Simulation summary

- P at the grain boundary of a Σ5 (001) twist bicrystal of fcc Ir, substitutional at Ir site, 1.35 solute atoms/nm²: r²SCAN minimum P-Ir internuclear distance 2.24 Å, q_Bader(P solute) 0.27 e, additional expansion perpendicular to the boundary plane vs. the clean boundary -0.03 Å